Simulation summary

NbPt2S2Se4 (space group P3m1) / rVV10 / density of states within about 0.2 eV of the Fermi energy: 0.351 states/eV per atom / arithmetic mean of the Voigt and Reuss shear moduli: 25.49 GPa / VRH Young's modulus: 64.29 GPa / single-crystal elastic constant C11: 137.3 GPa / single-crystal elastic constant C12: 42.00 GPa / single-crystal elastic constant C13: 26.07 GPa
Cu3CeBi2 (space group P-3m1) / PET-OMat-S (machine-learned potential) / atomic volume: 21.6 A^3/atom